With rev-vdW-DF2, we obtain for the reaction Sc(Me-amd)3* → Sc(Me-amd)2* + Me-amd* on Al/Sc-terminated Al3Sc(111) precovered with 2.5 CH3CH(CH2)CH3 per nm² (2.03 nm² cell, Me-amd: N,N'-dimethylacetamidinate) a Sc–N distance in the transition state, breaking bond of 4.00 Å, a ν‡ (magnitude of the imaginary frequency, fixed slab) of 43 cm-1, a net atomic Bader charges summed over the adsorbate in the transition state of -0.66 e and a ΔE_ZPE‡ for the forward reaction of -0.03 eV. Calculations on an O atom (bonded to 1 In, 2 Ga and 1 Zn; 2.57 Å from the defect) at an O vacancy holding one H (charge -1; as H on metal; the missing O was bonded to 3 Ga and 1 Zn; nearest metals Ga at 1.5 Å, Ga at 1.8 Å, Zn at 2.2 Å, Ga at 2.4 Å and Zn at 3.4 Å) in amorphous indium gallium zinc oxide with an atomic ratio of In:Ga:Zn = 1:4:1 with LAK on r2SCAN geometries (remark: such values missed their lab check; a learned potential made the glass; it may ionize in a larger cell; metals trap two of the electrons, and in HSE06 such forms are almost never as stable as charge +1) yield a C_Q (e²qQ/h) of ¹⁷O of 2.89 MHz. With DD-r2SCAN + one-dimensional multiphonon theory with HSE06 coupling, we obtain for substitutional Se (SeC) in cubic diamond (C) (spin-polarized, total moment 0 μB at charge state 0 and 1 μB at charge state -1, not the lowest-energy structure but a metastable one at charge state 0) (remark: such values missed their lab check badly, and real capture can be far faster) an electron capture cross section by direct multiphonon emission at room temperature for the defect in charge state 0 of 6.3e-15 cm². Calculations on an O atom (bonded to 2 In and 2 Zn at 1.95 to 2.25 Å) in amorphous indium-zinc oxide (1:5 In:Zn) (defect-free quenched configuration #6) with LAK on r2SCAN geometries (remark: such values missed their lab check; a learned potential made the glass; the sign means little, as η is near 1) yield a C_Q (e²qQ/h) of ¹⁷O of -2.02 MHz. With HSE, we obtain for Sc on Mg's site next to a vacancy of Mg in MgO (space group Fm-3m) (charge +2, spin 3/2, about C2v symmetry, nucleus: Mg with 6 O at 2.03 to 2.20 Å, 4.78 Å from the atom with the most spin, mean of 2 alike) (remark: the isotropic part lacks core polarization) a ²⁵Mg isotropic hyperfine coupling constant of 1.46 MHz and a ²⁵Mg axial hyperfine parameter b (A∥ = a + 2b) of -0.23 MHz. With ωB97M-V/SMD//B3LYP-D4, we obtain for the aqueous cleavage of the Si-O bond of SiF3-OSi(OH)3 (a cluster model of SiO2) by water (4 further explicit waters, in pure water, associative path) (remark: this method missed its lab check) a ΔE_elec of TS4 (Si–O cleavage) vs. separated reactants of -28.4 kJ mol⁻¹ and an electronic energy of the product complex relative to the isolated reactants of -64.3 kJ mol⁻¹. With HSE, we obtain for N_O with added H near the a-HfO₂/a-In₃GaZn₂O₈ interface (0.5 Å into the a-In₃GaZn₂O₈ from interface 1) (remark: one site in one model; a metastable level; the glass itself may hold the carrier; the passivant doesn't stay bonded at the defect; this method missed its lab check) a (+1/0) charge transition level above the VBM of amorphous In₃GaZn₂O₈ of 0.40 eV. Calculations on an O atom (neighbours In at 2.01 Å (which has 5 O), In at 2.11 Å (5 O), In at 2.19 Å (5 O); 2.63 Å from the defect) at an O vacancy (charge +2; the missing O was bonded to 3 In and 1 Ga; nearest metals In at 2.3 Å, In at 2.4 Å, Ga at 2.4 Å, In at 2.5 Å and Ga at 3.7 Å) in amorphous In-Ga-Zn oxide (In:Ga:Zn = 3:2:1) (1 eV broadening, energy scale calibrated to ZnO's measured peak) with r2SCAN with a full core hole (remark: such values missed their lab check; a learned potential made the glass) yield an oxygen K-edge photoabsorption onset (defined by σ reaching 0.25 Mb) of 530.45 eV, an O K-edge absorption centroid position in the 528–548 eV window of 538.29 eV, a location of the 1st of 4 maxima in the O K-edge absorption cross-section of 532.8 eV, an energy of the 2nd of 4 peaks in the O K-edge XANES of 538.6 eV, a photon energy at the 3rd of 4 O K-edge absorption maxima of 539.9 eV and an energy of the 4th of 4 peaks in the oxygen K-edge X-ray absorption spectrum of 544.9 eV. With HSE06 on r2SCAN geometries, we obtain for a Ga atom (bonded to 4 O; 2.71 Å from the defect) at an O vacancy (charge +2; the missing O was bonded to 2 In and 2 Zn; nearest metals Zn at 2.2 Å, Zn at 2.2 Å, Ga at 2.7 Å, In at 2.8 Å and In at 2.9 Å) in amorphous indium gallium zinc oxide with an atomic ratio of In:Ga:Zn = 1:1:4 (remark: such values missed their lab check; a learned potential made the glass) a gallium-71 quadrupolar coupling C_Q of 14.4 MHz. With r2SCAN+rVV10, we obtain for a loss peak (mostly the bend of CH bonded to two C and Hf) in the infrared difference spectrum (after less before, reacting groups only, field normal to the surface, 20 cm-1 line width) of the step O-Hf(C5H5)(OH)2* + H2O → O-Hf(OH)3* + CpH (earlier: HfCp(NMe2)3 binds at O-H and loses NMe2 as HNMe2, then H2O replaces the grafted group's NMe2 with OH, releasing HNMe2 (twice)) on α-cristobalite SiO2(101) with 4.9 single silanols per nm² (1.6 nm² cell) (remark: not checked against measurements; the product may have lower forms) a decrease in IR intensity per cell (single-line equivalent, matched by peak height) of 1.0 km/mol. Calculations on one impact of a neutral 15 eV Ar atom on Mo(110) covered by a half-monolayer O adlayer in threefold hollows, (2×1) periodicity (incident along the normal, on a line that passes 0.97 Å from Mo 0.1 Å below the top and 1.70 Å from Mo at the top, slab at 0 K) with r2SCAN molecular dynamics (remark: one trajectory, not a mean) yield a kinetic energy of the atoms remaining in or on the target in the last MD frame (301 fs) of 3.27 eV, a potential energy change at the end of the simulation (301 fs) of 4.37 eV and a dissipated energy E_diss from damping that mimics the surrounding solid (end of run, 301 fs) of 2.18 eV. With PW6B95-D3(BJ)//ωB97X-D3(BJ), we obtain for the vapor-phase abstraction reaction of Al(C₂H₅)₃ with fluorine atoms producing Al(CH₃CH)(C₂H₅)₂ and HF (remark: the same calculation in ωB97M-V missed its lab check on activation energies; the saddle lies below the separated products) a 298 K activation enthalpy for the doublet channel measured from the separated-reactant asymptote of -201.3 kJ mol⁻¹. With HSE, we obtain for the vacancy–Ga complex (VAl–GaAl) in wurtzite AlN (space group P6₃mc, No. 186) (charge 0, spin 3/2, about Cs symmetry, nucleus: N with 2 Al at 1.86 Å and 1 Ga at 1.92 Å, 3.44 Å from the atom with the most spin) a ¹⁴N HFC principal value A_ii (lowest in magnitude) of 0.98 MHz, a ¹⁴N HFC principal value A_ii (second largest in magnitude) of 1.11 MHz, an A(¹⁴N) principal value (largest in magnitude) of 33.2 MHz and a core contribution to A_iso(¹⁴N) of -10.8 MHz. Calculations on rutile TiO2 with 3 Ta for Ti and 1 Li for Ti in 16 formula units (lowest arrangement found, stress-free, space group Cm, the ideal rutile cell's axes a ≤ b) with GGA-PBEsol (remark: not checked against measurements; the rutile cell can't hold a distortion that may lower it; functionals disagree on how polar it is; the cell is polar, so this may be a frozen ferroelectric's response; undoped rutile TiO2 comes out much too soft; includes local shifts around the defects) yield an ionic polarisation using formal charges of 6.8 μC cm⁻². Calculations on Ca replacing Si (CaSi) in α-Si₃N₄ (substitutional on Wyckoff letter c (multiplicity 6), nitrogen coordination number 4, mean neighbour distance 1.74 Å) with HSE (remark: this charge state isn't settled) yield a nearest-neighbour Ca–N distance, charge state 0 of 2.30 Å and a magnitude of the Ca displacement from its lattice site for defect charge 0 of 2.14 Å. Calculations on Ni replacing Zr (NiZr) in monoclinic ZrO₂ (space group P2₁/c, No. 14) (μ_tot(q = -2) = 2 μB, μ_tot(q = -3) = 1 μB) with HSE (remark: such energies were too low in their lab check) yield a vertical absorption energy for exciting an electron from the defect at charge -3 to the conduction band of 1.67 eV. With r2SCAN+rVV10, we obtain for the tetragonal polymorph of Hf₀.₅Zr₀.₅O₂ (P42/nmc) with 9.38% of its cation sites taken by La and 9.38% by P (relaxed lattice parameters and positions (zero stress), one Hf₁₃Zr₁₃La₃P₃O₆₄ SQS, no configurational averaging) (remark: the tetragonal cell is distorted, and is tetragonal only on average) a cell volume normalised by the number of cation sites of 34.45 Å^3. Calculations on Nb replacing Zn (NbZn) in zinc-blende ZnS (space group F4̄3m, No. 216) with HSE yield a lower end of the stable charge-state range of 0.00 e. With r2SCAN+rVV10, we obtain for the removal of one surface atom as GeH(g) on dimerized Ge(100)-(2×1) surface with one H per dimer atom, after 6.3 O/nm² are adsorbed (A = 1.28 nm² per surface cell) (remark: not checked against measurements; a rebuilt layer, which a real surface needn't reach; an upper bound) a lowest-energy removal cost among the sites examined, any ligands taken off the surface of 5.21 eV. With r2SCAN with half a core hole, we obtain for an O atom (of a hydroxyl; neighbours Ga at 1.91 Å (which has 4 O), In at 2.25 Å (5 O), Zn at 2.45 Å (5 O); H at 0.982 Å; 0.98 Å from the defect) at interstitial H (charge +1; as a hydroxyl; nearest metals Ga at 2.5 Å, In at 2.7 Å, In at 2.9 Å, Zn at 3.1 Å and Ga at 3.1 Å) in amorphous indium gallium zinc oxide with an atomic ratio of In:Ga:Zn = 2:3:1 (remark: such values missed their lab check; a learned potential made the glass) an O K-edge absorption onset shift relative to the same atom without the defect of 2.34 eV and an O K-edge absorption centroid shift relative to the same atom without the defect of 1.48 eV. Calculations on the Ge–F complex (GeSi–FC) in 4H-SiC (space group P6₃mc, No. 186) (4H polytype, charge +3, on the C site with 4 Si at 1.88 to 1.90 Å and the Si site with 4 C at 1.89 to 1.90 Å, atom: F with 3 Si at 1.86 to 2.29 Å and 1 Ge at 2.36 Å, part of the defect) with r²SCAN yield a ground-state partial charge on fluorine from Bader analysis of -0.91 e. With harmonic transition-state theory on RPBE//rev-vdW-DF2, we obtain for the surface dissociation step CH₂C(CH)N* + * → CHC(CH)N* + H* on Co/Si-terminated CoSi₂(110) a log10 k_fwd (s⁻¹) at 200 °C of 7.2, a log10 k_fwd (s⁻¹) at 300 °C of 8.3, a log10 k_fwd (s⁻¹) at 400 °C of 9.0 and a log10 of the reverse rate constant in s⁻¹ at 300 °C, per site at unit coverages of 10.4. Calculations on an O atom (bonded to 2 Ga and 1 Zn; 2.93 Å from the defect) at interstitial H (charge +1; as a hydroxyl; nearest metals Ga at 2.4 Å, In at 2.6 Å, Ga at 2.7 Å, Zn at 2.9 Å and Ga at 3.2 Å) in amorphous indium gallium zinc oxide with an atomic ratio of In:Ga:Zn = 1:3:2 with HSE06 on r2SCAN geometries (remark: such values missed their lab check; a learned potential made the glass) yield a C_Q (e²qQ/h) of ¹⁷O of -4.65 MHz. With r2SCAN+rVV10, we obtain for an In adatom on monolayer 1H-MoS₂ (free-standing, one S vacancy in the upper face) under 6% biaxial tension (remark: this method missed its lab check) an E_b at the lowest-energy site, relative to the free atom (positive = bound) of 3.05 eV, an E_TS − E_free atom for penetration through the sheet of 0.26 eV, an energy at the most stable site relative to bulk In of -0.40 eV, an E_f of the penetration transition state (μ_In = bulk In) of 2.91 eV, a most favourable site energy, adatom on the perfect sheet taken as zero of -0.73 eV and a transition-state energy for passing through the sheet, relative to an adatom on the pristine sheet of 2.57 eV. Calculations on the transition state of the gas-phase reaction MoCp2 + Si(OH)2(OSiH3)2 → MoH(OSi(OH)(OSiH3)2)Cp2 (triplet path; second reactant: a molecular model of a geminal silanol; surface modeled: silica) with ωB97X-D3(BJ) yield a bond-breaking H···O distance of 1.60 Å, a Mayer bond order for the H-O bond being cleaved of 0.11, a forming Mo–H bond length of 1.69 Å, a BO_Mayer(Mo–H) of the forming bond of 0.69, a forming Mo–O bond length of 2.83 Å and a BO_Mayer(Mo–O) of the forming bond of 0.17. With ωB97M-V/C-PCM//B3LYP-D4, we obtain for the aqueous cleavage of the Si-C bond of Si(OH)2F-CH2SiH3 (a cluster model of SiC or SiCO) by two HF (3 further explicit waters, etchant at 1 mol/L, its parts already together, associative path) (remark: this method missed its lab check; B3LYP-D4 and ωB97M-V disagree, so the saddle may be misplaced) an overall free-energy barrier ΔG‡ (25 °C, largest climb from the reactants or any earlier minimum) of 143.5 kJ mol⁻¹ and a log10 of the pseudo-first-order Eyring rate constant per bond in s⁻¹ at 25 °C and 1 mol/L preassociated etchant of -12.4. Calculations on the vacancy–Sn complex (VSi–SnGe) in zinc-blende Si₀.₅Ge₀.₅ (an ordered alloy, charge 0, spin 1, about C3v symmetry, nucleus: Si with 3 Ge at 2.39 to 2.44 Å and 1 Sn at 2.70 Å, 4.31 Å from the atom with the most spin, mean of 3 alike) with HSE (remark: the ground state is unsure; probably depends on the cell's size; the isotropic part lacks core polarization) yield an A_iso(²⁹Si) of -25.2 MHz and an anisotropic ²⁹Si hyperfine constant b (A∥ = a + 2b) of -4.22 MHz. With HSE06 on r2SCAN geometries, we obtain for a Ga atom (bonded to 5 O; 3.69 Å from the defect) at interstitial H (charge -1; as H on metal; nearest metals Zn at 1.7 Å, Zn at 1.7 Å, Ga at 3.1 Å, Ga at 3.2 Å and Ga at 3.4 Å) in amorphous gallium-zinc oxide (1:1 Ga:Zn) (remark: such values missed their lab check; a learned potential made the glass; usually not the lowest form at this charge) a gallium-71 quadrupolar coupling C_Q of -20.1 MHz. With RPBE on rescaled r2SCAN geometries, we obtain for an I interstitial defect (Iᵢ) in TiAl₃ (space group I4/mmm, No. 139) (ground-state site, kick-out geometry with I on the Al site, I neighbors: 4 Ti and 8 Al, matrix Al shifted off-lattice, I source gas: I2) (remark: not checked against measurements; the lowest interstitial has a host atom off its site, which may take a high barrier to reach; a lower, broken-up form of the interstitial isn't counted) a dissolution energy neglecting zero-point vibrations of 5.17 eV and a ΔE_sol (with r2SCAN ZPE correction) of 5.19 eV. Calculations on an O atom (bonded to 1 Ga and 3 Zn; 2.63 Å from the defect) at an O vacancy holding one H (charge -1; as H on metal; the missing O was bonded to 5 Zn; nearest metals Zn at 2.0 Å, Zn at 2.0 Å, Zn at 2.2 Å, Zn at 2.4 Å and Zn at 2.5 Å) in amorphous gallium-zinc oxide (1:5 Ga:Zn) with HSE06 on r2SCAN geometries (remark: such values missed their lab check; a learned potential made the glass; it may ionize in a larger cell; metals trap two of the electrons, and in HSE06 such forms are almost never as stable as charge +1) yield a C_Q (e²qQ/h) of ¹⁷O of -3.14 MHz. Calculations on the reaction ScCl3(g) + 7 SiHCl3(g) → ScSi(s) + 6 SiCl4(g) + 7/2 H2(g) with ωB97M(2) with measured sublimation enthalpies and rev-vdW-DF2's formation energy of the solid (remark: the same calculation in ωB97M-V missed its lab check) yield a heat of reaction at 298 K (ΔH) of 0.10 eV. With r2SCAN+rVV10, we obtain for a shorted capacitor of polar (Pca21) ZrO2 (001) between RuAl(110) electrodes (8 cation planes thick, CsCl-type RuAl strained to fit the film, abrupt single-domain model, polarization counted from cubic fluorite) (remark: this method missed its lab check; includes any change in the interface's bonding) a change in electron Schottky barrier height on polarization reversal (P away from minus toward the electrode) of -0.40 eV and an effective screening length λ_eff of -0.030 Å.